- FeCo3Al2 [#164]: r2SCAN+rVV10 largest atomic moment 2.89 μB, magnetisation 0.88 T, size of the spin polarisation at Fermi level 38 %, lead of parallel spins over the best other order 61 meV per magnetic atom
- Zr2Fe3Al [P63/mmc]: DFT-r2SCAN largest atomic moment 2.33 μB, magnetisation 0.00 T, size of the spin polarisation at Fermi level 0.00 %, lead of parallel spins over the best other order -14 meV per magnetic atom
- Ba6P3O [Cmc21]: r2SCAN+rVV10 (remark: the magnetic order is undecided) largest atomic moment 0.04 μB, magnetisation 0.03 T, size of the spin polarisation at Fermi level 70 %
- Mg2MnAsO6 [#1]: r2SCAN+U largest atomic moment 3.32 μB, magnetisation 0.00 T, lead of parallel spins over the best other order -6 meV per magnetic atom
- HfFeAl [#38]: DFT-r2SCAN (remark: the magnetic order is undecided) largest atomic moment 2.42 μB, magnetisation 0.00 T, size of the spin polarisation at Fermi level 0.00 %, lead of parallel spins over the best other order -8 meV per magnetic atom
- copper monofluorophosphate [#14]: r2SCAN+U largest atomic moment 0.74 μB, magnetisation 0.00 T, lead of parallel spins over the best other order -12 meV per magnetic atom
- cobalt chromate [#63]: r2SCAN+U largest atomic moment 2.58 μB, magnetisation 0.00 T, lead of parallel spins over the best other order -6 meV per magnetic atom
- BaY2CoO5 [Imm2]: r2SCAN+U largest atomic moment 2.44 μB, magnetisation 0.00 T, lead of parallel spins over the best other order -58.7 meV per magnetic atom
- θ-Fe4Al13: DFT-r2SCAN (remark: the magnetic order is undecided) largest atomic moment 0.99 μB, magnetisation 0.00 T, size of the spin polarisation at Fermi level 0.00 %, lead of parallel spins over the best other order -2 meV per magnetic atom
- Fe2O(SO4)2 [#12]: r2SCAN+U largest atomic moment 3.98 μB, magnetisation 0.00 T, lead of parallel spins over the best other order -151 meV per magnetic atom
- Li7Cu5Mn12O32 [#146]: r2SCAN+U largest atomic moment 2.66 μB, magnetisation 0.69 T, size of the spin polarisation at Fermi level 100 %, lead of parallel spins over the best other order -26 meV per magnetic atom
- Fe2CoAl [F-43m]: DFT-r2SCAN largest atomic moment 2.77 μB, magnetisation 1.54 T, size of the spin polarisation at Fermi level 56 %, lead of parallel spins over the best other order 102 meV per magnetic atom